Computed values

Crystal, Case, Theory, Remark, "IR intensity increase ΔI per cell, as one line of the same peak height [km/mol]"
pristine Ir(111) slab, "gain peak (mostly the umbrella of CH3 bonded to C) in the infrared difference spectrum (after less before, reacting groups only, field normal to the surface, 20 cm-1 line width) of the step ZnEt2 → ZnEt* + Et*, cell area 1.0 nm²", r2SCAN+rVV10, not checked against measurements; noisy force constants; the product may have lower forms, 2.5
pristine Mo(110) slab, "gain peak (mostly the C-O stretch of CO bonded to W; the higher in wavenumber of 2 such) in the infrared difference spectrum (after less before, reacting groups only, field normal to the surface, 20 cm-1 line width) of the step W(CO)6 → W(CO)5* + CO*, cell area 1.1 nm²", r2SCAN+rVV10, not checked against measurements; the product may have lower forms, 680
hydroxylated (-111)-oriented monoclinic HfO2 surface with 2.3 × 10¹⁴ terminal and 2.3 × 10¹⁴ bridging OH per cm², "gain peak (mostly the antisymmetric deformation of CH3 bonded to C; the higher in wavenumber of 2 such) in the infrared difference spectrum (after less before, reacting groups only, field normal to the surface, 20 cm-1 line width) of the step O-H* + AlEt3 → O-AlEt2* + C2H6, cell area 1.3 nm²", r2SCAN+rVV10, not checked against measurements; the product may have lower forms, 2.1
α-cristobalite SiO2(101) with 4.9 single silanols per nm², "gain peak (mostly the symmetric C-H stretch of CH3 bonded to N) in the infrared difference spectrum (after less before, reacting groups only, field normal to the surface, 20 cm-1 line width) of the step O-Mo(NMe2)3* → O-MoH(NMe2)2* + MeN=CH2 (earlier: Mo(NMe2)4 binds at O-H and loses NMe2 as HNMe2), 1.6 nm² cell", r2SCAN+rVV10, not checked against measurements; the product may have lower forms, 60